Computed values

hafnium oxide, (110)-oriented film, about 11 Å thick by HSE => electron affinity χ 1.41 eV
Ga5As3Sb2 (I-4m2), (100) surface, 4.1 Å film by r²SCAN => electron affinity χ 3.88 eV
CdZn2Te3 (#44), (010) facet, 19.7 Å film by vdW-DF2 => electron affinity χ 4.45 eV
HfSn2S3Se3 (R3), sheet, 3 layers by HSE06+D3 (remark: doubtful) => electron affinity χ 5.42 eV
In5N4P (R3m), (11-20) surface, 5.4 Å film by GGA-PBEsol => electron affinity χ 4.60 eV
CaAg2S2 (#164), (10-11) facet, 9.5 Å film by LDA => electron affinity χ 3.91 eV
alpha-gallium oxide, (0001) facet, 9.0 Å film by LDA => electron affinity χ 4.52 eV [expt.: Ga2O3 (C2/m): electron affinity = 4 eV (approximate)]
PtGeS (#29), (100) facet, 11.7 Å film by GGA-PBEsol => electron affinity χ 4.90 eV
SrTeF6 (C2/m), (100) surface, 13.4 Å film by LDA => electron affinity χ 3.18 eV
Fr5AuBr4 (#139), (100) facet, 10.3 Å film by r²SCAN => electron affinity χ 1.50 eV
FrGaSSe (#2), (100) facet, 11.1 Å film by HSE => electron affinity χ 2.40 eV
CaZnOS (P63mc), (11-20) surface, 3.7 Å film by HSEsol => electron affinity χ 2.05 eV
sodium tin bromide (#36), two-dimensional (2D) nanosheet, 2 layers by HISS => electron affinity χ 3.77 eV
ordered Mg0.4Cd0.6Se0.4Te0.6 (#8), (010) facet, 4.5 Å film by BEEF-vdW => electron affinity χ 3.67 eV
ordered Mg0.2Hg0.8Te (#160), (010) facet, 4.6 Å film by r²SCAN => electron affinity χ 3.55 eV
germanium carbide (#10), two-dimensional (2D) nanosheet, 3 layers by HISS => electron affinity χ 4.28 eV
calcium hexafluorotitanate (#12), (100) facet, 4.1 Å film by HSE => electron affinity χ 3.70 eV
Li2TeI6, Sb_Te in a sheet, 1 in 7 by HSE => electron affinity χ 5.94 eV
vanadium oxytrifluoride (#36), two-dimensional (2D) nanosheet, 2 layers by r2SCAN+D3(BJ) => electron affinity χ 6.82 eV
InAlTe3 (P21/c), (010) surface, 12.2 Å film by GGA-PBEsol => electron affinity χ 4.66 eV
barium metatantalate (#162), (11-20) facet, 8.0 Å film by BEEF-vdW => electron affinity χ 3.53 eV
ordered Mg0.4Cd0.6Se0.2Te0.8 (#160), (11-20) facet, 4.5 Å film by HSE12 => electron affinity χ 3.03 eV
Ge5Si (#12), (001) facet, 10.2 Å film, hydrogen-capped by HSEsol => electron affinity χ 3.21 eV
K2HgTe2 (#12), (110) facet, 14.6 Å film by HISS => electron affinity χ 1.32 eV
HgZn4S3Se2 (Imm2), (100) surface, 7.9 Å film by LDA => electron affinity χ 4.16 eV
Pb2CdSeTe2 (#156), (11-20) facet, 6.6 Å film by HSE => electron affinity χ 4.00 eV
In2GaPSb2 (#156), (11-20) facet, 6.5 Å film by GGA-PBEsol => electron affinity χ 4.58 eV
Sn2SSe (Pmc21), sheet, 1 layer by rev-vdW-DF2 => electron affinity χ 3.43 eV
Rb2PtTe2 (#71), (100) facet, 4.0 Å film by HISS+SOC => electron affinity χ 3.40 eV
In5AsSb4 (I-4), (100) surface, 20.3 Å film by r²SCAN => electron affinity χ 3.75 eV
InGa2Te3, neutral Ga_Te (site 6 of 6) in a sheet, 36-atom cell by r²SCAN (remark: doubtful) => electron affinity χ 4.51 eV
NbO2I (Pnma), sheet, 2 layers by r2SCAN+rVV10 => electron affinity χ 4.81 eV